First-principles data

| Crystal | Symmetry | Functional | Result |
|---|---|---|---|
| ErCo2B2 (erbium cobalt boride) | Fddd | DFT-PBE | elastic shear modulus 54.3 GPa; Young's modulus (Y) 148 GPa |
| KCrWF7 (potassium chromium tungsten fluoride) | Cm | r2SCAN+U | computed Eg (direct) 2.99 eV |